DFT-LDA predicts that a neutral missing As atom (site 3 of 5) in GaAl₅PAs₅ [Pmm2, No. 25] (24-atom cell, chemical potentials of the pure elements) (remark: doubtful: it includes the strain energy of another functional's geometry) has a ΔEf of 3.81 eV.

DFT (r2SCAN) predicts that a neutral vanadium-on-Ti antisite defect (site 3 of 3) in HfTi₃VN₅ [Cm, No. 8] (30-atom cell, chemical potentials of the pure elements) has a ΔEf of 1.50 eV.